DFT results

Q: What does LAK on r2SCAN geometries give for a Ga atom (bonded to 4 O; to 5 O without the defect; 2.78 Å from the defect) at interstitial H (charge -1; as a hydroxyl; nearest metals Ga at 2.4 Å, Ga at 2.6 Å, Ga at 2.6 Å, Ga at 2.7 Å and Ga at 2.8 Å) in amorphous-phase Ga$_2$O$_3$ (remark: such values missed their lab check; a learned potential made the glass; metals trap two of the electrons; includes a lasting rearrangement of the glass)?
A: The quadrupole interaction constant C_Q of the ⁷¹Ga nucleus is 8.1 MHz.

Task: estimate the r2SCAN meta-GGA result for a Ga atom (bonded to 5 O at 1.79 to 2.08 Å) in amorphous ternary oxide containing gallium and zinc in a mole ratio of 5 to 1 (melt-quench model no. 4, without defects) (remark: such values missed their lab check; a learned potential made the glass).
Answer: quadrupole interaction constant C_Q of the ⁷¹Ga nucleus -11.6 MHz and electric-field-gradient (EFG) asymmetry η 0.75

Q: What does HSE06 on r2SCAN geometries give for a Ga atom (bonded to 5 O; 3.50 Å from the defect) at an O vacancy holding one H (charge +1; as H on metal; the missing O was bonded to 2 In and 2 Ga; nearest metals Ga at 1.9 Å, In at 2.1 Å, In at 2.3 Å, Ga at 2.5 Å and Ga at 3.7 Å) in amorphous ternary oxide containing indium and gallium in a mole ratio of 1 to 2 (remark: such values missed their lab check; a learned potential made the glass; the structure isn't a minimum in HSE06)?
A: The quadrupole interaction constant C_Q of the ⁷¹Ga nucleus is -16.6 MHz.

Q: What does HSE06 on r2SCAN geometries give for a Ga atom (bonded to 5 O at 1.86 to 2.15 Å) in amorphous oxide with a metal composition of In:Ga:Zn = 1:4:1 (melt-quench model no. 4, without defects) (remark: such values missed their lab check; a learned potential made the glass)?
A: The quadrupole interaction constant C_Q of the ⁷¹Ga nucleus is 20.9 MHz.